Computed values

| formula | symmetry | method | remark | excess enthalpy over a mechanical mixture of Cmmm Sc4S3 and Cmmm Sc4Se3 [meV/atom] |
|---|---|---|---|---|
| ordered Sc4Se1.5S1.5 | C2/m | SG4 | doubtful: it includes the strain energy of another functional's geometry | 13.39 |